[HSE06 on r²SCAN+rVV10 geometries] 180° (110) domain wall of tetragonal PbTiO3, -1% epitaxial strain, polar axis along the film normal (remark: not checked against measurements): calculated band gap (of a single domain, on the supercell's k-mesh) = 2.95 eV, calculated band gap (with the walls, on the supercell's k-mesh) = 2.95 eV, valence band edge relative to a single domain's = -0.05 eV, conduction band edge relative to a single domain's = -0.04 eV